Simulation summary

single Sn atom adsorbed on monolayer 1T-HfS$_2$ | r2SCAN+rVV10 (remark: this method missed its lab check on barriers; may depend on the cell and k-mesh) | E$_d$ (hopping, easiest direction): 0.407 eV
thermal ALD of Rh on Rh(111) from Rh(MeCp)(chd), then H2O2, doses: 10 Pa for 2 s then 100 Pa for 10 s, with 5 s purges, chd: 1,3-cyclohexadiene | a mean-field microkinetic model on RPBE//rev-vdW-DF2 (worse than guessing on published processes) (remark: this model missed its lab check; the model has no sink for the precursor's carbon, so any that stays limits growth; no growth of Rh, with solid RhO2 favoured; that may be false, as this functional puts deposition too far uphill) | net Rh GPC at 200 °C: 0.00 atoms/nm² | net Rh GPC at 300 °C: 0.00 atoms/nm²
homogeneous gas reaction in which BBr$_3$ and SiCl$_4$ swap ligands to yield BBr$_2$Cl and SiBrCl$_3$ | transition-state theory with Eckart tunneling on ωB97M-V//ωB97X-D3(BJ) (remark: not checked against measurements) | log10 of the high-pressure-limit rate constant (cm³ molecule⁻¹ s⁻¹) at 100 °C: -33.6 | log10 of the high-pressure-limit rate constant (cm³ molecule⁻¹ s⁻¹) at 200 °C: -29.7 | log10 of the high-pressure-limit rate constant (cm³ molecule⁻¹ s⁻¹) at 300 °C: -27.0 | log10 of the high-pressure-limit rate constant (cm³ molecule⁻¹ s⁻¹) at 400 °C: -25.2
otherwise uncovered (110) surface of GaP, reaction PHC(CH3)3* → PH* + H* + CH2C(CH3)2(g) (β-hydride elimination; the group's β H atom goes to a surface P atom that is bonded to its site) at two bonded surface atoms (Ga-PHC(CH3)3 and P-H), cell cross-section 1.25 nm² parallel to the surface | transition-state theory on HSE06-D3(BJ)//r2SCAN+rVV10 (remark: not checked against measurements) | log10 of the rate constant in s⁻¹ at 400 °C: -6.2 | log10 of the rate constant in s⁻¹ at 550 °C: -2.6 | log10 of the rate constant in s⁻¹ at 700 °C: -0.1
the reaction Ni(acac)2* → Ni(acac)* + acac* on Al/Ni-terminated NiAl(110) precovered with 21.9 Ni per nm², 1.64 nm² cell, acac: acetylacetonate | harmonic transition-state theory on RPBE//rev-vdW-DF2 (remark: the program warned about an electronic state; may include the slab's own magnetism; only an estimate, as no saddle converged; may be too fast, as any rise to the separated fragments isn't counted) | 200 °C forward rate constant, log10(k/s⁻¹): 10.2 | 300 °C forward rate constant, log10(k/s⁻¹): 11.0 | 400 °C forward rate constant, log10(k/s⁻¹): 11.5
one Sc atom on free-standing monolayer 1H-WS2 with O in place of one S of the upper face | rev-vdW-DF2 on r2SCAN+rVV10 geometries (remark: not checked against measurements) | permeation barrier through the sheet from the upper side, relative to the adsorption site where the atom lands: 4.47 eV | ΔE‡ for upward passage through the sheet, relative to the landing site on the lower face: 3.22 eV
V_O–2F complex near the interface of a-SiO$_2$ on a-InGaZnO$_4$, d$_{int}$ = 3.1 Å (in a-InGaZnO$_4$, from interface #2) | HSE06 (remark: one site in one model; a lower structure may be missing; not checked against measurements) | binding energy relative to 2 separated F interstitials 5.1 Å deep in amorphous InGaZnO$_4$ (positive for binding), with the Fermi level at the a-InGaZnO$_4$ VBM: 3.07 eV | F binding energy, positive when bound, referenced to 2 separate F_i 5.1 Å into a-InGaZnO$_4$, E$_F$ at mid-gap of a-InGaZnO$_4$: 3.07 eV
4H-SiC, substitutional Ir impurity at the C site, 4H, C(k) site, q = -1, off-center Ir, no phonon-carrier scattering, n$_{def}$ = 1×10²⁰ cm⁻³ | r2SCAN + T-matrix and Boltzmann transport (remark: this method missed its lab check on dopants that give free carriers) | average mass-only phonon-defect scattering rate at 2 THz: 4.9 ns⁻¹ | average mass-only phonon-defect scattering rate at 3 THz: 64 ns⁻¹ | average mass-only phonon-defect scattering rate at 4 THz: 810 ns⁻¹ | average mass-only phonon-defect scattering rate at 6 THz: 140 ns⁻¹ | average mass-only phonon-defect scattering rate at 8 THz: 63 ns⁻¹ | average mass-only phonon-defect scattering rate at 12 THz: 80 ns⁻¹